Simulation summary

We ran LAK on r2SCAN geometries on a Zn atom (bonded to 4 O; 3.23 Å from the defect) at an O vacancy holding one H (charge -1; as H on metal; the missing O was bonded to 1 Ga and 3 Zn; nearest metals Zn at 2.0 Å, Ga at 2.0 Å, In at 2.1 Å, Zn at 2.8 Å and Ga at 2.9 Å) in amorphous InGaZnO4 quenched at 3 K/ps (remark: such values missed their lab check; a learned potential made the glass; metals trap two of the electrons, and in HSE06 such forms are almost never as stable as charge +1) and found that its quadrupole coupling C_Q of ⁶⁷Zn is 15.0 MHz.